r2SCAN+rVV10 predicts that Fr3SbTe4 [I-43m] has a net spin moment of 0.00 μ_B/atom.
DFT (r2SCAN) predicts that Zn2Ti3O8 [P2_1/c] has a net spin moment of 0.00 μ_B/atom.